First-principles data

We ran transition-state theory on rev-vdW-DF2//r2SCAN+rVV10 on the reaction O-SiH2Me* + H2O → O-SiHMe(OH)* + H2 (co-reactant's ligand exchange; following O-H* + SiH3Me → O-SiH2Me* + H2; the grafted Si is bonded to one O of the surface) on amorphous SiO2 with 4.1 OH per nm² (1.45 nm² cell) (remark: r2SCAN+rVV10 missed its lab check on barriers; one patch of a glass that a learned potential made) and found that its log10 of the rate constant of crossing the barrier in s⁻¹ (from the adsorbed state, 300 °C) is 1.0 and its log10 of the rate constant of crossing the barrier in s⁻¹ (from the adsorbed state, 400 °C) is 2.4.